{"compound": "ordered Hf₀.₅Zr₀.₅O₂", "space_group": "Pc", "system": "pair made of a La atom occupying a Hf lattice site and a Si atom occupying a Hf lattice site, polar orthorhombic phase, Hf and Zr in alternate (001) planes, charge 0, spin 1/2, about C1 symmetry, nucleus: Zr with 7 O at 2.05 to 2.26 Å, 2.26 Å from the atom with the most spin", "method": "HSE06", "remark": "a lower, rearranged state exists; the isotropic part is numerically unsure by about 3 MHz; the isotropic part lacks core polarization", "⁹¹Zr hyperfine interaction tensor eigenvalue closest to zero [MHz]": 10.9, "intermediate-magnitude principal value of the ⁹¹Zr hyperfine tensor [MHz]": 11.6, "⁹¹Zr principal hyperfine coupling constant of largest magnitude [MHz]": 12.6}
{"compound": "monoclinic zirconium oxide", "system": "Ni atom occupying a Zr lattice site, charge +2, spin 1, about C1 symmetry, nucleus: Zr with 7 O at 2.03 to 2.38 Å, 2.38 Å from the atom with the most spin", "method": "HSE06", "remark": "hardly checked against measurements for such a metal; a lower, rearranged state exists; the isotropic part is numerically unsure by about 3 MHz; the isotropic part lacks core polarization", "⁹¹Zr hyperfine interaction tensor eigenvalue closest to zero [MHz]": 7.65, "intermediate-magnitude principal value of the ⁹¹Zr hyperfine tensor [MHz]": 8.67, "⁹¹Zr principal hyperfine coupling constant of largest magnitude [MHz]": 9.23}